Calculated properties

Task: estimate the HSE06 result for F_O in a-InGaZnO4 (cooling rate 3 K/ps) (parent site O, CN = 3: Ga (1.87 Å), Zn (2.06 Å), In (2.12 Å)) (remark: a learned potential made the glass; not checked against measurements; one site in one model; includes a lasting rearrangement of the glass).
Answer: Fermi level, counted upwards from the conduction band minimum, at which the ion takes two electrons and parts into a neutral O vacancy and a distant ion (charge +1) 0.51 eV